CsTmS2 (P63/mmc) was studied in r²SCAN+rVV10, where its field gradient Vzz (Cs) equals -19.4 ×10²¹ V/m², its field gradient's asymmetry (Cs) equals 0.00, its quadrupole coupling size (Cs) equals 1.61 MHz, its highest NQR line (Cs) equals 0.346 MHz, its field gradient Vzz (S) equals -0.32 ×10²¹ V/m² and its field gradient's asymmetry (S) equals 0.00. Within r2SCAN, monoclinic Zr3Ni2Rh2As4 (Pm) is found to have an electrons per atom (filled shells, Zr 4d) of 3.1, a band centre from the Fermi level (filled shells, Zr 4d) of -2.76 eV, an electrons per atom (filled shells, Ni 3d) of 8.9, a band centre from the Fermi level (filled shells, Ni 3d) of -2.16 eV, an electrons per atom (filled shells, Rh 4d) of 8.3 and a band centre from the Fermi level (filled shells, Rh 4d) of -2.76 eV.